Computed values

| Crystal | Case | Functional | Remark | Eth (thermochemical, 0 K) [eV] |
|---|---|---|---|---|
| the gas-phase dissociative electron attachment e⁻ + TaCl4(NSi2H6) → TaCl4⁻ + NSi2H6 | - | ωB97M-V//ωB97X-D3(BJ) | not checked against measurements; a ground state's spin is unsure | 1.90 |
| gas-phase dissociative ionization e⁻ + SiCl(NHMe) → SiCl + NHMe⁺ (rearranged) + 2 e⁻ | - | r²SCAN-D4//ωB97X-D3(BJ) | not checked against measurements | 10.27 |
| the gas-phase dissociative electron attachment e⁻ + C3F6 → CF3CFCF⁻ + F | parent molecule: hexafluoropropene | B2GP-PLYP-D3(BJ)//ωB97X-D3(BJ) | not checked against measurements | 2.62 |
| the gas-phase dissociative ionization e⁻ + WO2(NH2) → WO(NH2)⁺ + O + 2 e⁻ | - | r²SCAN-D4//ωB97X-D3(BJ) | not checked against measurements; a ground state's spin is unsure | 15.29 |
| the gas-phase ion-pair formation e⁻ + MeNO2 → NO2⁻ + CH3⁺ + e⁻ | parent molecule: nitromethane | ωB97M-V//ωB97X-D3(BJ) | not checked against measurements | 10.04 |
| ionizing electron–SiOCl(OH) collision in the gas phase that yields the SiOCl cation, a neutral OH fragment and 2 free electrons | - | B2GP-PLYP-D3(BJ)//ωB97X-D3(BJ) | not checked against measurements | 14.45 |
| gas-phase DI channel e⁻ + WHF3 → 2e⁻ + WHF2⁺ + F | - | CCSD(T)//ωB97X-D3(BJ) | not checked against measurements | 13.71 |
| formation of the MoF2⁺/O⁻ ion pair in electron collisions with free MoOF2 molecules | - | PBE0-D3(BJ)//ωB97X-D3(BJ) | not checked against measurements | 13.97 |
| the gas-phase ion-pair formation e⁻ + Mo(C4H6)(CO)4 → Mo(C4H6)(CO)3⁻ + CO⁺ + e⁻ | ligand: butadiene | PBE0-D3(BJ)//ωB97X-D3(BJ) | not checked against measurements | 13.69 |
| gas-phase dissociative ionization e⁻ + Te(NH2)(NEtMe) → Te(NEtMe) + NH2⁺ + 2 e⁻ | - | ωB97M-V//ωB97X-D3(BJ) | not checked against measurements | 13.32 |
| gas-phase dissociative electron attachment e⁻ + Zr(allyl)Cl3 → ZrCl3⁻ + allyl | - | r²SCAN-D4//ωB97X-D3(BJ) | not checked against measurements; a ground state's spin is unsure | 1.29 |
| gas-phase dissociative electron attachment e⁻ + Sn(OMe) → Sn + OCH3⁻ | - | B2GP-PLYP-D3(BJ)//ωB97X-D3(BJ) | not checked against measurements; an atom's spin-orbit lowering may be too small | 1.69 |
| gas-phase EI fragmentation pathway TaHF + e⁻ → TaH + F⁺ + 2e⁻ | - | ωB97M-V//ωB97X-D3(BJ) | not checked against measurements; includes a large, rough spin-orbit shift; a ground state's spin is unsure | 23.69 |
| gas-phase EI fragmentation pathway PdI2 + e⁻ → PdI + I⁺ + 2e⁻ | - | CCSD(T)//ωB97X-D3(BJ) | not checked against measurements; includes a large, rough spin-orbit shift | 11.97 |
| the gas-phase dissociative electron attachment e⁻ + La(OH)2 → La(OH)⁻ + OH | - | CCSD(T)//ωB97X-D3(BJ) | not checked against measurements | 4.62 |
| electron-impact fragmentation of HfCl(NH2)2 gas into the positive ion HfCl(NH2)⁺ and the negative ion NH2⁻ | - | r²SCAN-D4//ωB97X-D3(BJ) | not checked against measurements | 10.73 |
| gas-phase dissociative ionization e⁻ + SiMe2Cl → SiMeCl⁺ + CH3 + 2 e⁻ | - | ωB97M-V//ωB97X-D3(BJ) | not checked against measurements | 10.85 |
| gas-phase DI channel e⁻ + TaH2Cl3 → 2e⁻ + TaHCl3⁺ + H | - | ωB97M-V//ωB97X-D3(BJ) | not checked against measurements | 9.92 |
| the gas-phase dissociative ionization e⁻ + SiHFClBr → SiHClBr + F⁺ + 2 e⁻ | - | CCSD(T)//ωB97X-D3(BJ) | not checked against measurements | 23.95 |
| gas-phase ion-pair formation e⁻ + MoCpH2 → MoH2⁺ (rearranged) + Cp⁻ + e⁻ | - | B2GP-PLYP-D3(BJ)//ωB97X-D3(BJ) | not checked against measurements | 8.77 |
| the gas-phase dissociative ionization e⁻ + Zr(OiPr) → Zr⁺ + OiPr + 2 e⁻ | - | r²SCAN-D4//ωB97X-D3(BJ) | not checked against measurements; an atom's spin-orbit lowering may be too small | 11.16 |
| F⁻ formation from gas-phase SeF by electron attachment with loss of atomic Se | - | ωB97M-V//ωB97X-D3(BJ) | not checked against measurements | 0.10 |
| the gas-phase dissociative ionization e⁻ + PbMe → Pb + CH3⁺ + 2 e⁻ | - | r²SCAN-D4//ωB97X-D3(BJ) | not checked against measurements; an atom's spin-orbit lowering may be too small | 11.61 |
| the gas-phase dissociative ionization e⁻ + GaMe2Ph → GaMePh⁺ + CH3 + 2 e⁻ | - | B2GP-PLYP-D3(BJ)//ωB97X-D3(BJ) | not checked against measurements | 9.00 |